Computed values

Compound; Space group; System; Functional; Remark; Result
intermetallic Fe2CoNi3 (100); Cmmm, orthorhombic; 5.2 Å slab; r2SCAN+rVV10; -; workfunction 4.67 eV
CsGeBrI2; P1; -; r2SCAN meta-GGA; -; "lattice parameter along the a axis 5.766 Å; unit-cell edge length b 6.038 Å; c-axis lattice parameter 6.040 Å"
BaPtAl2; R3m; neutral Ba vacancy, 32-atom cell, from the pure elements; DFT (PBEsol); -; ΔE_f 2.15 eV
Lu4B3C4; P2/m, monoclinic; v_{Lu}⁰ defect (11-fold site), simulation box of 44 atoms; DFT (PBEsol); -; near-Fermi-level density of states (DOS, window half-width ≈ 0.4 eV) 0.232 states/eV per atom
Na2Nb2Se3S; P3m1, trigonal; v_{Na}⁰ defect (next to 3 S and 3 Se), simulation box of 32 atoms; HSE12; -; "calculated max. energy gap near E_F 0.879 eV; calculated highest occupied to lowest unoccupied eigenvalue gap 0.000 eV"
CdSb2; P-3m1; (0001) surface, 16.4 Å film; r2SCAN meta-GGA; -; "average nearest-neighbor distance 2.936 Å; vertical distance between the film's topmost and bottommost nuclei 14.35 Å; shortest interatomic distance 2.853 Å"
LaScVAsO8; I-4m2, tetragonal; -; PET-MAD-S 1.6 (machine-learned potential); -; volume 13.4 Å3/atom
intermetallic Mg5PdAg4; P4/mmm, tetragonal; -; r2SCAN meta-GGA; -; "lattice parameter along the a axis 3.255 Å; c-axis lattice parameter 16.55 Å; ρ 6.244 g/cm³; average nearest-neighbor distance 2.824 Å; shortest interatomic distance 2.755 Å"
intermetallic Pt2Pd4In (110); C2/m, monoclinic; 10.7 Å slab; PET-MAD-S 1.6 (machine-learned potential); -; surface formation energy 1.78 J m⁻²
magnesium yttrium platinum silicide (MgYPt2Si2); P-3m1, trigonal; -; r2SCAN+SOC; -; heat of formation -1.01 eV per atom
potassium manganese sulfide (K2Mn3S4); P2/c, monoclinic; v_{Mn}⁰ defect (site 2 of 2), simulation box of 36 atoms; HSE06 hybrid DFT; not the ground state; "calculated max. energy gap near E_F 2.157 eV; calculated highest occupied to lowest unoccupied eigenvalue gap 0.000 eV; cell spin magnetic moment 53 μB; largest single-site spin moment (m_max) 4.420 μB"
iridium platinum silicide (IrPtSi); P4/nmm, tetragonal; -; r2SCAN meta-GGA; -; calculated bandgap energy 0.00 eV
intermetallic NbMo3; Immm, orthorhombic; -; HSE06 hybrid DFT; -; volume 15.9 Å3/atom
2H-NbSe2; P63/mmc; O substituting for Se, 1 in 16; HSE06+D3(BJ); doubtful: the cells may differ in a second way, such as a distortion that only some of them made, so their differences needn't come from the stated change; energy of substitution -1.68 eV
lanthanum cuprate; Cmce, orthorhombic; Nb_{Cu} defect, 1 of 4 replaced; HSE06 hybrid DFT; -; near-Fermi-level density of states (DOS, window half-width ≈ 0.4 eV) 0.000 states/eV per atom
calcium cobalt phosphide (CaCo2P2); P3221, trigonal; Ru_{Co} defect (site 2 of 2), 1 of 12 replaced; HSE06 hybrid DFT; -; "calculated max. energy gap near E_F 0.556 eV; calculated highest occupied to lowest unoccupied eigenvalue gap 0.000 eV"
scandium aluminum nitride (ScAl5N6); P3m1, trigonal; Si_{Al} defect (site 1 of 5), 1 of 20 replaced; DFT (PBEsol); -; "cell spin magnetic moment 1 μB; largest single-site spin moment (m_max) 0.090 μB"
Hf3Zr2SSe9; P3m1, trigonal; -; r2SCAN+D3(BJ); -; "lattice parameter along the a axis 3.753 Å; c-axis lattice parameter 30.80 Å"
titanium palladium telluride (TiPdTe4); P-3m1, trigonal; Ti_{Pd}⁰ defect, simulation box of 24 atoms; HISS; -; near-Fermi-level density of states (DOS, window half-width ≈ 0.4 eV) 0.351 states/eV per atom
intermetallic Nb4VIr5 (110); P4/mmm, tetragonal; 6.0 Å slab; r2SCAN+SOC; -; surface formation energy 2.92 J m⁻²
cesium platinum nickel selenide (Cs2Pt2NiSe4); Fmmm, orthorhombic; v_{Ni}⁰ defect, 36-atom host supercell, chemical potentials taken from the elemental phases; r2SCAN+rVV10; doubtful: it includes the strain energy of another functional's geometry; ΔE_f 1.58 eV
PtPS (001); P213, cubic; 8.7 Å slab; r2SCAN+D3(BJ); -; surface formation energy 0.67 J m⁻²
intermetallic Pt3Au2Cu4; C2/m, monoclinic; v_{Pt}⁰ defect (next to 3 Au, 6 Cu and 3 Pt), 36-atom host supercell, chemical potentials taken from the elemental phases; PET-OMat-S (machine-learned potential); -; ΔE_f 0.97 eV
intermetallic Y3Au2Zn (110); P4/mmm, tetragonal; 10.1 Å slab; HSEsol; doubtful: it includes the strain energy of another functional's geometry; surface formation energy 1.16 J m⁻²